Simulation summary

Crystal; Space group; Case; Theory; Remark; Result
TiMo2NbS8; Imm2; neutral O interstitial defect, 24-atom host supercell, chemical potentials taken from the elemental phases; DFT-LDA; doubtful: it includes the strain energy of another functional's geometry; energy of formation -1.5 eV
W3VS5Se3; P3m1; neutral W vacancy (site 2 of 3), 36-atom cell; MVS; -; "DOS within ~0.4 eV of E_F 0.129 states/eV per atom; spin polarisation in the vicinity of the Fermi level -26.22 %; net spin magnetic moment per cell 2.936 μ_B; maximum site-projected spin moment 0.984 μ_B"
TiRhP; P-62m; (10-10) surface, 16.2 Å film; vdW-DF-cx; -; DOS within ~0.2 eV of E_F 0.815 states/eV per atom
Sr3MgIn; Cmcm; -; GGA-PBEsol; -; volume 37 A^3/atom